- Mo1 Ni1 P8 [No. 163]: DFT-r2SCAN square root of the per-axis mean-square displacement (MSD) of Mo at 0 K 0.034 Å, square root of the per-axis mean-square displacement (MSD) of Ni at 0 K 0.036 Å, square root of the per-axis mean-square displacement (MSD) of P at 0 K 0.044 Å
- Ca2B2O5 [P21/c]: DFT-r2SCAN square root of the per-axis mean-square displacement (MSD) of Ca at 0 K 0.047 Å, square root of the per-axis mean-square displacement (MSD) of B at 0 K 0.054 Å, square root of the per-axis mean-square displacement (MSD) of O at 0 K 0.060 Å
- Cl3 Er1 [No. 12]: r2SCAN+rVV10 square root of the per-axis mean-square displacement (MSD) of Er at 0 K 0.042 Å, square root of the per-axis mean-square displacement (MSD) of Cl at 0 K 0.065 Å
- Au1 Cs1 O1 [No. 139]: r2SCAN+rVV10 square root of the per-axis mean-square displacement (MSD) of Cs at 0 K 0.046 Å, square root of the per-axis mean-square displacement (MSD) of Au at 0 K 0.038 Å, square root of the per-axis mean-square displacement (MSD) of O at 0 K 0.062 Å
- Al1 Ga2 Te3 [No. 12]: r2SCAN+rVV10 square root of the per-axis mean-square displacement (MSD) of Ga at 0 K 0.047 Å, square root of the per-axis mean-square displacement (MSD) of Al at 0 K 0.056 Å, square root of the per-axis mean-square displacement (MSD) of Te at 0 K 0.042 Å
- Ba1 Si1 Zn1 [No. 194]: DFT-r2SCAN square root of the per-axis mean-square displacement (MSD) of Ba at 0 K 0.041 Å, square root of the per-axis mean-square displacement (MSD) of Zn at 0 K 0.047 Å, square root of the per-axis mean-square displacement (MSD) of Si at 0 K 0.056 Å
- Y3Al2 [P42/mnm]: DFT-r2SCAN square root of the per-axis mean-square displacement (MSD) of Y at 0 K 0.043 Å, square root of the per-axis mean-square displacement (MSD) of Al at 0 K 0.057 Å
- Ba2Zn2As3 [C2/m]: r2SCAN+rVV10 square root of the per-axis mean-square displacement (MSD) of Ba at 0 K 0.039 Å, square root of the per-axis mean-square displacement (MSD) of Zn at 0 K 0.049 Å, square root of the per-axis mean-square displacement (MSD) of As at 0 K 0.043 Å
- BiGaSeO6 [P-31c]: DFT-r2SCAN square root of the per-axis mean-square displacement (MSD) of Bi at 0 K 0.032 Å, square root of the per-axis mean-square displacement (MSD) of Ga at 0 K 0.037 Å, square root of the per-axis mean-square displacement (MSD) of Se at 0 K 0.032 Å, square root of the per-axis mean-square displacement (MSD) of O at 0 K 0.055 Å
- Ca5 Ge1 Se6 [No. 12]: r2SCAN+rVV10 square root of the per-axis mean-square displacement (MSD) of Ca at 0 K 0.052 Å, square root of the per-axis mean-square displacement (MSD) of Ge at 0 K 0.057 Å, square root of the per-axis mean-square displacement (MSD) of Se at 0 K 0.044 Å
- Nd2 O4 Se1 Si1 [No. 57]: DFT-r2SCAN square root of the per-axis mean-square displacement (MSD) of Nd at 0 K 0.033 Å, square root of the per-axis mean-square displacement (MSD) of Si at 0 K 0.040 Å, square root of the per-axis mean-square displacement (MSD) of O at 0 K 0.054 Å, square root of the per-axis mean-square displacement (MSD) of Se at 0 K 0.044 Å
- As4 Ca3 In2 [No. 58]: r2SCAN+rVV10 square root of the per-axis mean-square displacement (MSD) of Ca at 0 K 0.055 Å, square root of the per-axis mean-square displacement (MSD) of In at 0 K 0.040 Å, square root of the per-axis mean-square displacement (MSD) of As at 0 K 0.043 Å